DFT results

Calculations on the reaction SiCl2(g) + Cl* → SiCl3* (insertion in a surface bond) at a surface Si atom on Cl/Si(110) (A = 1.25 nm² per surface cell) with transition-state theory on ωB97M-V//r²SCAN+rVV10 (remark: not checked against measurements; includes the strain of a crowded layer) yield a log10 of the rate of crossing the barrier in s⁻¹ (from the gas at 1 Torr, per free site, 400 °C) of -7.9, a log10 of the rate of crossing the barrier in s⁻¹ (from the gas at 1 Torr, per free site, 600 °C) of -5.8, a log10 of the rate of crossing the barrier in s⁻¹ (from the gas at 1 Torr, per free site, 800 °C) of -4.5, a log10 of the rate of crossing the barrier in s⁻¹ (from the gas at 1 Torr, per free site, 1000 °C) of -3.5, a log10 of the rate constant of crossing the barrier in s⁻¹ (from the adsorbed state, 400 °C) of 0.2 and a log10 of the rate constant of crossing the barrier in s⁻¹ (from the adsorbed state, 600 °C) of 2.7. Calculations on the etch step (*O)2SiF2 + HF(g) → (*O)SiF3 + *OH (HF breaking the Si-O back bond; once the site has reacted with 1 HF) on (101)-oriented SiO2 in the alpha-cristobalite phase with 4.9 surface F atoms per nm² (simulation cell of 1.63 nm²) with transition-state theory on HSE06-D3(BJ)//r²SCAN+rVV10 with a ωB97M-V cluster correction (remark: r2SCAN+rVV10 missed its lab check on barriers) yield a log10 of the rate of crossing the barrier in s⁻¹ (from the gas at 1 Torr, per free site, 25 °C) of -14.2, a log10 of the rate of crossing the barrier in s⁻¹ (from the gas at 1 Torr, per free site, 250 °C) of -7.2, a log10 of the rate of crossing the barrier in s⁻¹ (from the gas at 1 Torr, per free site, 600 °C) of -3.4 and a log10 of the rate constant of crossing the barrier in s⁻¹ (from the adsorbed state, 25 °C) of -7.1. With transition-state theory on r²SCAN+rVV10, we obtain for the reaction SiH3(g) + Cl* → SiH3Cl(g) (abstraction by a radical) at a surface Ge atom on Cl-covered Ge(111) (1.25 nm² cell) (remark: this method missed its lab check on barriers) a log10 of the rate of crossing the barrier in s⁻¹ (from the gas at 1 Torr, per free site, 300 °C) of 3.9, a log10 of the rate of crossing the barrier in s⁻¹ (from the gas at 1 Torr, per free site, 400 °C) of 4.0 and a log10 of the rate of crossing the barrier in s⁻¹ (from the gas at 1 Torr, per free site, 500 °C) of 4.1. With transition-state theory on HSE06-D3(BJ)//r²SCAN+rVV10, we obtain for the reaction SiCl2(g) + H* → SiHCl2* (insertion in a surface bond) at a surface Si atom on H-saturated 4H-SiC(0001) (A = 0.98 nm² per surface cell) (remark: not checked against measurements) a log10 of the rate of crossing the barrier in s⁻¹ (from the gas at 1 Torr, per free site, 1100 °C) of 0.8, a log10 of the rate of crossing the barrier in s⁻¹ (from the gas at 1 Torr, per free site, 1350 °C) of 1.0, a log10 of the rate of crossing the barrier in s⁻¹ (from the gas at 1 Torr, per free site, 1600 °C) of 1.2, a log10 of the rate constant of crossing the barrier in s⁻¹ (from the adsorbed state, 1100 °C) of 9.3, a log10 of the rate constant of crossing the barrier in s⁻¹ (from the adsorbed state, 1350 °C) of 9.7 and a log10 of the rate constant of crossing the barrier in s⁻¹ (from the adsorbed state, 1600 °C) of 10.0. With transition-state theory on ωB97M-V//r²SCAN+rVV10, we obtain for the etch step (*Ge)2GeF2 + HF(g) → (*Ge)GeF3 + *GeH (HF breaking the Ge-Ge back bond; once the site has reacted with 1 F2) on Si0.5Ge0.5(100) 2×1 with a single F bonded to each dimer atom (surface area of 1.22 nm² per cell) (remark: r2SCAN+rVV10 missed its lab check on barriers; one random arrangement of the alloy) a log10 of the rate of crossing the barrier in s⁻¹ (from the gas at 1 Torr, per free site, 25 °C) of -22.7, a log10 of the rate of crossing the barrier in s⁻¹ (from the gas at 1 Torr, per free site, 250 °C) of -11.7, a log10 of the rate of crossing the barrier in s⁻¹ (from the gas at 1 Torr, per free site, 600 °C) of -5.7, a log10 of the rate constant of crossing the barrier in s⁻¹ (from the adsorbed state, 25 °C) of -21.4, a log10 of the rate constant of crossing the barrier in s⁻¹ (from the adsorbed state, 250 °C) of -6.7 and a log10 of the rate constant of crossing the barrier in s⁻¹ (from the adsorbed state, 600 °C) of 1.0. Calculations on the reaction B2H6 → H* + B2H5* (dissociative adsorption) on clean Cu(111) (A = 0.88 nm² per surface cell) with transition-state theory on r²SCAN+rVV10 (remark: this method missed its lab check on barriers) yield a log10 of the rate of crossing the barrier in s⁻¹ (from the gas at 1 Torr, per free site, 100 °C) of 2.3, a log10 of the rate of crossing the barrier in s⁻¹ (from the gas at 1 Torr, per free site, 200 °C) of 2.2, a log10 of the rate of crossing the barrier in s⁻¹ (from the gas at 1 Torr, per free site, 300 °C) of 2.3, a log10 of the rate of crossing the barrier in s⁻¹ (from the gas at 1 Torr, per free site, 400 °C) of 2.3, a log10 of the rate constant of crossing the barrier in s⁻¹ (from the adsorbed state, 100 °C) of 9.0 and a log10 of the rate constant of crossing the barrier in s⁻¹ (from the adsorbed state, 200 °C) of 9.7. With transition-state theory on r²SCAN+rVV10, we obtain for the reaction N-AlMeCl* + NH2 → N-AlCl(CH2)* + NH3 (hydrogen abstraction by a radical; following N-H* + AlMe2Cl → N-AlMeCl* + CH4; the grafted Al is bonded to one N and one NH2 of the surface) on (10-10) face of AlN with all outermost Al singly NH2-terminated and all outermost N singly H-terminated (in-plane supercell area of 0.93 nm²) (remark: not checked against measurements) a log10 of the rate of crossing the barrier in s⁻¹ (from the gas at 1 Torr, per free site, 100 °C) of 4.1, a log10 of the rate of crossing the barrier in s⁻¹ (from the gas at 1 Torr, per free site, 200 °C) of 3.8, a log10 of the rate of crossing the barrier in s⁻¹ (from the gas at 1 Torr, per free site, 300 °C) of 3.7, a log10 of the rate of crossing the barrier in s⁻¹ (from the gas at 1 Torr, per free site, 400 °C) of 3.6, a log10 of the rate constant of crossing the barrier in s⁻¹ (from the adsorbed state, 100 °C) of 10.2 and a log10 of the rate constant of crossing the barrier in s⁻¹ (from the adsorbed state, 200 °C) of 10.3. Calculations on the etch step (*N)Si(OH)3 + H2O(g) → *NH + Si(OH)4(g) (H2O breaking the last Si-N back bond; once the site has reacted with 2 H2O) on β-Si3N4(0001) with 6.0 NH2 and 6.0 NH per nm² (1.50 nm² cell) with transition-state theory on rev-vdW-DF2//r²SCAN+rVV10 (remark: r2SCAN+rVV10 missed its lab check on barriers) yield a log10 of the rate of crossing the barrier in s⁻¹ (from the gas at 1 Torr, per free site, 25 °C) of -17.7, a log10 of the rate of crossing the barrier in s⁻¹ (from the gas at 1 Torr, per free site, 250 °C) of -9.4, a log10 of the rate of crossing the barrier in s⁻¹ (from the gas at 1 Torr, per free site, 600 °C) of -4.7, a log10 of the rate constant of crossing the barrier in s⁻¹ (from the adsorbed state, 25 °C) of -14.8, a log10 of the rate constant of crossing the barrier in s⁻¹ (from the adsorbed state, 250 °C) of -3.3 and a log10 of the rate constant of crossing the barrier in s⁻¹ (from the adsorbed state, 600 °C) of 2.9.